Computed values

Within r2SCAN+rVV10 on r2SCAN geometries, cleavage along a (0001) plane doped with Cu at Ru sites in ruthenium (space group P63/mmc, no. 194) (15.79 Cu per nm² or 1 per primitive cell of the plane, neutral cell, cut between atomic planes 2.13 Å apart) (remark: not checked against measurements) is found to have a relaxed W_sep (total for the two surfaces) of 4.54 J m⁻².